DFT results

Zr7Nb(P2O7)8 [P-1]; PBE0; mean atomic volume: 15 Å3/atom
ordered ZnGeAs1.5P0.5 [C2]; DFT (r2SCAN); bulk elastic modulus: 73 GPa
NaLi2CrO4 [I-42m]; r2SCAN+U; density ρ: 2.83 g/cm³; energy above the convex hull of competing phases: -1 meV per atom
(010) Na2MgBr4 surface [Cmmm]; r2SCAN+rVV10; γ_surf: 0.2 J/m²
Ba12La7TmTi8Nb8O60 [P3m1]; DFT (r2SCAN); formation enthalpy: -3.4 eV atom⁻¹
LaCu4 [I-4m2]; DFT-PBEsol; density ρ: 8.11 g/cm³; energy above the convex hull of competing phases: 9 meV per atom; density of states at the Fermi level: 0.47 per eV per atom
Mn3Fe [Immm]; DFT (r2SCAN); density ρ: 7.28 g/cm³; energy above the convex hull of competing phases: 47 meV per atom; E_coh per atom: 3.54 eV atom⁻¹; density of states at the Fermi level: 0.75 per eV per atom
Li2CaPt3 [P6/mmm]; DFT (r2SCAN); density ρ: 10.66 g/cm³; energy above the convex hull of competing phases: 30 meV per atom; E_coh per atom: 4.48 eV atom⁻¹; density of states at the Fermi level: 0.33 per eV per atom